formula & symmetry & system & method & ionization potential [eV] \\
\hline
Pb$_{2}$MgSSe$_{2}$ & P3m1, trigonal & (11$\bar{2}$0) slab, 8.2 Å thick film & sX-LDA & 5.40 \\
CoSb$_{2}$O$_{3}$Br$_{2}$ & - & ultrathin sheet & N12-SX & 6.75 \\